Computed values

At the HSE06@PBE level, a (010) slab of ditantalum pentoxide (Ta2O5) in Cmmm, No. 65 (19.5 Å thick) shows a calculated band gap E_g of 2.78 eV. Experimentally, bulk Ta2O5 (phase not stated) has a band gap of 3.9 eV.
According to r2SCAN meta-GGA, Si3Ge2Sn (11-20) in P3m1, No. 156 (hydrogen-terminated film, 6.0 Å thick) has an E_vac − E_VBM of 4.88 eV.
According to DFT-LDA, Rb2CaSnCl5Br in Amm2, No. 38 (remark: doubtful: the cell and its end members may not have kept one structure) has a ΔH_mix relative to Rb2Ca2Cl5Br (Cmmm) and Rb2Sn2Cl5Br (Cmmm) of 13.88 meV per atom.
At the DFT (PBEsol) level, ZrTiSi2 in Pmn21 shows a DOS near E_F (about ±0.2 eV) of 0.297 states/eV per atom.